Computed values

According to r2SCAN meta-GGA, a (331)-oriented full-Heusler Co2GaTi surface has a work function of 4.00 eV. According to an optimally tuned hybrid (PBE-based, with a spin-orbit correction), RbSb2Se4 (P-1) has a computed excess of the least direct gap over the band gap, by the optimally tuned hybrid of 0.43 eV.